Computed values

SrCaNCl in R3̄m, No. 166 by GGA-PBEsol => effective mass of electrons 0.55 m0
SrAg₂Al₃ in P6/mmm, No. 191 by SG4 => enthalpy of formation -0.3 eV atom⁻¹
ZrTi3Si2Ge2 in Pm by DFT-LDA => DOS near EF (about ±0.2 eV) 0.398 states/eV per atom
TaWMoAs3 in R3 by r2SCAN+D3(BJ)-ATM => enthalpy of formation -0.3 eV atom⁻¹